Calculated properties

formula, symmetry, method, result
cesium lead neptunium sulfide (Cs₃PbNp₃S₈), "R3̄m, rhombohedral", r2SCAN+rVV10, site-resolved magnetic moment (Np) 3.20 Bohr magnetons
Fe₂MnCaBa₂F₁₄, "C2/c, monoclinic", r2SCAN+U, site-resolved magnetic moment (Mn) -4.16 Bohr magnetons; site-resolved magnetic moment (Fe) 4.05 Bohr magnetons
Ca-Y-Cu compound CaYCu, "I4mm, tetragonal", DFT-r2SCAN, site-resolved magnetic moment (Ca) 0.07 Bohr magnetons; site-resolved magnetic moment (Y) 0.05 Bohr magnetons
La-Co-Ag compound La₈Co₂Ag₃, "C2/m, monoclinic", DFT-r2SCAN, site-resolved magnetic moment (Co) 0.07 Bohr magnetons